Calculated properties

According to LC-ωPBE-D3(BJ)/SMD//B3LYP-D4, the aqueous cleavage of the Sn-O bond of Sn(OH)3-OSn(OH)3 (a cluster model of SnO2) by acid hydrolysis with H3O⁺ (3 further explicit waters, etchant at 1 mol/L, hydrolysis) (remark: this method missed its lab check; the change with temperature is unreliable; the metal has fewer neighbors than in many solids, so may react far more easily than its film; the metal may hold too few waters; ωB97M-V's barriers on metals are below measured ones; forms with a further bridge, which can be much lower, were left out) has a per-bond log10 TST rate (rate in s⁻¹) for 1 M etchant at T = 80 °C of 5.6 and a per-bond log10 TST rate (rate in s⁻¹) for 1 M etchant at T = 160 °C of 6.9.

According to GGA-PBEsol, N atoms dispersed at random in the lattice interstices of ruthenium in P63/mmc (concentration of 3.1 per 100 host sites) has a typical N–N NN distance of 5.06 Å, a typical separation of N from its nearest Ru neighbour of 1.99 Å and a typical Ru–Ru NN distance of 2.60 Å.